an intermediate of the gas-phase ligand exchange ScCp3 + AlH3 → ScHCp2 + AlH2Cp, singlet, with both the old and the new bonds; ωB97X-D3(BJ); Sc-C distance (bond that the reaction breaks): 2.56 Å; Sc-C Mayer bond order (bond that the reaction breaks): 0.51; Al-H distance (bond that the reaction breaks): 1.65 Å; Al-H Mayer bond order (bond that the reaction breaks): 0.52; Sc-H distance (bond that the reaction forms): 1.94 Å; Sc-H Mayer bond order (bond that the reaction forms): 0.45
gaseous ScMe2(OH), name: hydroxodimethylscandium; ωB97X-D3(BJ); Sc-C distance (center to ligand): 2.198 Å; Sc-O distance: 1.867 Å; C-Sc-C angle: 116 degrees; C-Sc-O angle: 122 degrees
intermediate of the gas-phase ligand exchange Sc(MeCp)3 + AlH3 → ScH(MeCp)2 + AlH2(MeCp), singlet state, old and new bonds both present; ωB97X-D3(BJ); Sc-C distance (bond that the reaction breaks): 2.55 Å; Sc-C Mayer bond order (bond that the reaction breaks): 0.54; Al-H distance (bond that the reaction breaks): 1.64 Å; Al-H Mayer bond order (bond that the reaction breaks): 0.52; Sc-H distance (bond that the reaction forms): 1.92 Å; Sc-H Mayer bond order (bond that the reaction forms): 0.44
gaseous ScEtCl2; PBE0-D3(BJ); Sc-C distance (centre to ligand): 2.119 Å; Sc-Cl distance (centre to ligand): 2.303 Å; intrinsic atomic orbital charge on the central Sc: 1.30 e; Bader charge on the central Sc: 1.92 e
gaseous ScMe3, name: trimethylscandium; ωB97X-D3(BJ); Sc-C distance (center to ligand): 2.190 Å; C-Sc-C angle: 120 degrees
gaseous ScMe, name: methylscandium; ωB97X-D3(BJ); Sc-C distance: 2.131 Å